At the DFT (r2SCAN) level, Cu3MnS4 (P-43m) shows a formation enthalpy of -0.46 eV/atom.